DFT results

formula, symmetry, theory, result
TiTaMo₄, Cmmm, DFT-r2SCAN, ρλ product along the least favorable axis 14.4 ×10⁻¹⁶ Ω m²
YRh2Au, P4/mmm, DFT-r2SCAN, ρλ product along the least favorable axis 11.6 ×10⁻¹⁶ Ω m²; spin polarization of the current -13 %
Ba₃BiSb₂O₉, P-3m1, DFT-r2SCAN, ρλ product along the least favorable axis 71.2 ×10⁻¹⁶ Ω m²
Ca₄PtAg₃, Pm, DFT-r2SCAN, ρλ product along the least favorable axis 23.0 ×10⁻¹⁶ Ω m²
Co4Ni8Rh, C2/m, DFT-r2SCAN, ρλ product along the least favorable axis 11.8 ×10⁻¹⁶ Ω m²; spin polarization of the current 69 %
Ba₂Pd₄SnAs₃, P-4m2, DFT-r2SCAN, ρλ product along the least favorable axis 36.6 ×10⁻¹⁶ Ω m²
CoNi₄Ga₅, P4/mmm, DFT-r2SCAN, ρλ product along the least favorable axis 12.5 ×10⁻¹⁶ Ω m²; spin polarization of the current 28 %
CaRhBi₃, Amm2, r²SCAN+rVV10, ρλ product along the least favorable axis 23.1 ×10⁻¹⁶ Ω m²
LaRu₂Al₁₀, Cmcm, DFT-r2SCAN, ρλ product along the least favorable axis 45.7 ×10⁻¹⁶ Ω m²
Ca₂Ni₄RhSb₃, P-4m2, DFT-r2SCAN, ρλ product along the least favorable axis 71.8 ×10⁻¹⁶ Ω m²
NbVNi₆, Pmm2, DFT-r2SCAN, ρλ product along the least favorable axis 20.4 ×10⁻¹⁶ Ω m²
Pd₈Bi₄S, Pmm2, DFT-r2SCAN, ρλ product along the least favorable axis 55.5 ×10⁻¹⁶ Ω m²
ordered Hf₀.₅Ti₀.₅Ga, I4₁md, DFT-r2SCAN, ρλ product along the least favorable axis 50.6 ×10⁻¹⁶ Ω m²
ScMn₂Al, P4mm, DFT-r2SCAN, ρλ product along the least favorable axis 426 ×10⁻¹⁶ Ω m²
La₂Y₃Pt₄, P2₁/c, DFT-r2SCAN, ρλ product along the least favorable axis 36.3 ×10⁻¹⁶ Ω m²
Cu12Zn3Ge, P4/mmm, DFT-r2SCAN, ρλ product along the least favorable axis 9.60 ×10⁻¹⁶ Ω m²
Nb₆C₅, P3₁12, DFT-r2SCAN, ρλ product along the least favorable axis 35.9 ×10⁻¹⁶ Ω m²
PdPt₇Cu₄, P-3m1, DFT-r2SCAN, ρλ product along the least favorable axis 13.5 ×10⁻¹⁶ Ω m²; spin polarization of the current 0.0 %
Au8In3Ga2, C2/m, DFT-r2SCAN, ρλ product along the least favorable axis 18.5 ×10⁻¹⁶ Ω m²
Fe₃Pd₄Pt, Pmma, DFT-r2SCAN, ρλ product along the least favorable axis 22.1 ×10⁻¹⁶ Ω m²; spin polarization of the current 71 %
SrY₂Se₃, Immm, r²SCAN+rVV10, ρλ product along the least favorable axis 21.4 ×10⁻¹⁶ Ω m²
MgAgAu2, I-4m2, DFT-r2SCAN, ρλ product along the least favorable axis 10.7 ×10⁻¹⁶ Ω m²
Ca₅CdPb₃, P6₃/mcm, DFT-r2SCAN, ρλ product along the least favorable axis 41.3 ×10⁻¹⁶ Ω m²
TiZn₆Al, Cmmm, DFT-r2SCAN, ρλ product along the least favorable axis 18.4 ×10⁻¹⁶ Ω m²